DFT results

DD-PBE0 on HSE06 geometries gives a defect pair of a F atom occupying an O lattice site and the H interstitial (F_O–H_i) in θ-Al2O3 (space group C2/m, No. 12) (charge -1, spin 1/2, on the O site with 3 Al at a mean 1.83 Å, about C1 symmetry, nucleus: O with 3 Al at 1.78 to 1.85 Å, 3.37 Å from the atom with the most spin) (remark: this charge is never the stable one) a ¹⁷O A_iso of -78.2 MHz, a ¹⁷O anisotropic hfi parameter (A∥ − a)/2 of -5.22 MHz, a quadrupolar coupling constant χ of oxygen-17 of 3.07 MHz and a local spin population from Voronoi analysis of 0.056 electrons.
PBEsol on HSE06 geometries gives a defect pair of a Sn atom occupying a Hf lattice site and a Ta atom occupying a Hf lattice site (Sn_Hf–Ta_Hf) in monoclinic HfO2 (space group P21/c, No. 14) (charge 0, spin 1/2, about C1 symmetry, nucleus: O with 3 Hf at 2.14 to 2.21 Å and 1 Sn at 2.21 Å, 2.21 Å from the atom with the most spin) (remark: this charge is never the stable one) a ¹⁷O A_iso of -68.7 MHz, a ¹⁷O anisotropic hfi parameter (A∥ − a)/2 of -9.69 MHz, a quadrupolar coupling constant χ of oxygen-17 of -1.58 MHz and a local spin population from Voronoi analysis of 0.073 electrons.
DD-PBE0 on HSE06 geometries predicts that Ca on Ga's site next to a vacancy of O in beta-Ga2O3 (space group C2/m) (charge +3, spin 1, on the Ga site with 4 O at a mean 1.84 Å and the O site with 3 Ga at a mean 1.91 Å, about C1 symmetry, nucleus: O with 3 Ga at 1.85 to 1.98 Å, 2.59 Å from the atom with the most spin) has a ¹⁷O A_iso of -12.0 MHz, a ¹⁷O anisotropic hfi parameter (A∥ − a)/2 of -8.79 MHz, a quadrupolar coupling constant χ of oxygen-17 of 3.95 MHz and a local spin population from Voronoi analysis of 0.098 electrons.
r2SCAN on HSE06 geometries gives a Fe atom occupying a La lattice site (Fe_La) in hexagonal La2O3 (charge +3, spin 2, about C1 symmetry, nucleus: O with 1 Fe at 1.71 Å and 3 La at 2.47 to 2.50 Å, 1.71 Å from the atom with the most spin) (remark: this charge is never the stable one; a lower, rearranged state exists; in a test radical the isotropic part was over 25% off the all-electron value) a ¹⁷O A_iso of -5.56 MHz and a ¹⁷O anisotropic hfi parameter (A∥ − a)/2 of 5.47 MHz.
DD-PBE0 on HSE06 geometries predicts that a Fe atom occupying a Hf lattice site (Fe_Hf) in ZrHfO4 (space group Pc, No. 7) (polar orthorhombic phase, Hf and Zr in alternate (001) planes, charge +1, spin 5/2, about C1 symmetry, nucleus: O with 1 Fe at 2.07 Å, 1 Hf at 2.09 Å and 2 Zr at 2.11 to 2.25 Å, 2.07 Å from the atom with the most spin) (remark: a lower, rearranged state exists) has a ¹⁷O A_iso of -11.6 MHz, a ¹⁷O anisotropic hfi parameter (A∥ − a)/2 of -4.45 MHz, a quadrupolar coupling constant χ of oxygen-17 of -1.34 MHz and a local spin population from Voronoi analysis of 0.132 electrons.
DD-PBE0 on HSE06 geometries predicts that a defect pair of a N atom occupying an O lattice site and an Y atom occupying a Hf lattice site (N_O–Y_Hf) in hafnon (HfSiO4) (charge 0, spin 1, about Cs symmetry, nucleus: O with 1 Si at 1.63 Å and 2 Hf at 2.13 to 2.29 Å, 2.59 Å from the atom with the most spin, mean of 2 alike) has a ¹⁷O A_iso of -8.88 MHz, a ¹⁷O anisotropic hfi parameter (A∥ − a)/2 of -5.82 MHz, a quadrupolar coupling constant χ of oxygen-17 of -2.51 MHz and a local spin population from Voronoi analysis of 0.062 electrons.
r2SCAN on HSE06 geometries predicts that a defect pair of an Al atom occupying a Ge lattice site and an Al atom occupying a Ge lattice site (Al_Ge–Al_Ge) in rutile GeO2 (charge 0, spin 1, about Cs symmetry, nucleus: O with 2 Ge at 1.85 to 1.89 Å and 1 Al at 1.89 Å, 2.67 Å from the atom with the most spin, mean of 2 alike) (remark: in a test radical the isotropic part was over 25% off the all-electron value) has a ¹⁷O A_iso of -2.77 MHz and a ¹⁷O anisotropic hfi parameter (A∥ − a)/2 of -3.60 MHz.
hybrid DFT (HSE06) gives a defect pair of a Si atom occupying an Y lattice site and a Zr atom occupying an Y lattice site (Si_Y–Zr_Y) in cubic Y2O3 (charge +1, spin 1/2, on the Y site with 6 O at a mean 2.28 Å and the Y site with 6 O at a mean 2.28 Å, about C1 symmetry, nucleus: O with 1 Zr at 2.14 Å and 3 Y at 2.29 to 2.36 Å, 2.14 Å from the atom with the most spin) (remark: this charge is never the stable one) a ¹⁷O A_iso of -9.56 MHz, a ¹⁷O anisotropic hfi parameter (A∥ − a)/2 of -2.61 MHz, a quadrupolar coupling constant χ of oxygen-17 of -1.17 MHz, an EFG asymmetry parameter η of 0.27, a local spin population from Voronoi analysis of 0.022 electrons and a s-orbital spin population in the atom's PAW sphere of 0.001 electrons.
DD-PBE0 on HSE06 geometries gives the Ir interstitial (Ir_i) in α-quartz SiO2 (charge 0, spin 1/2, about C1 symmetry, nucleus: O with 2 Si at 1.61 to 1.62 Å, 3.37 Å from the atom with the most spin) a ¹⁷O A_iso of -2.99 MHz, a ¹⁷O anisotropic hfi parameter (A∥ − a)/2 of -1.22 MHz, a quadrupolar coupling constant χ of oxygen-17 of -5.57 MHz and a local spin population from Voronoi analysis of 0.011 electrons.
PBEsol on HSE06 geometries gives a Pb atom occupying a Zr lattice site (Pb_Zr) in monoclinic ZrO2 (space group P21/c, No. 14) (charge -1, spin 1/2, about C1 symmetry, nucleus: O with 3 Zr at 2.10 to 2.22 Å and 1 Pb at 2.43 Å, 2.43 Å from the atom with the most spin) (remark: this charge is never the stable one) a ¹⁷O A_iso of -29.9 MHz, a ¹⁷O anisotropic hfi parameter (A∥ − a)/2 of -7.12 MHz, a quadrupolar coupling constant χ of oxygen-17 of -1.48 MHz and a local spin population from Voronoi analysis of 0.054 electrons.
DD-PBE0 on HSE06 geometries gives a defect pair of a Hf atom occupying an In lattice site and the F interstitial (Hf_In–F_i) in bixbyite In2O3 (charge +1, spin 1/2, on the In site with 6 O at a mean 2.19 Å, about C1 symmetry, nucleus: O with 1 Hf at 2.12 Å, 2 In at 2.13 to 2.34 Å and 1 F at 2.23 Å, with the most spin) (remark: a lower, rearranged state exists) a ¹⁷O A_iso of -52.0 MHz, a ¹⁷O anisotropic hfi parameter (A∥ − a)/2 of -127 MHz, a quadrupolar coupling constant χ of oxygen-17 of -12.8 MHz and a local spin population from Voronoi analysis of 0.829 electrons.
DD-PBE0 on HSE06 geometries predicts that an Ir atom occupying a Zn lattice site (Ir_Zn) in ZnO (charge +1, spin 1, about Cs symmetry, nucleus: O with 3 Zn at 1.96 to 1.99 Å and 1 Ir at 2.14 Å, 2.14 Å from the atom with the most spin) has a ¹⁷O A_iso of -50.6 MHz, a ¹⁷O anisotropic hfi parameter (A∥ − a)/2 of -9.04 MHz, a quadrupolar coupling constant χ of oxygen-17 of 2.19 MHz and a local spin population from Voronoi analysis of 0.196 electrons.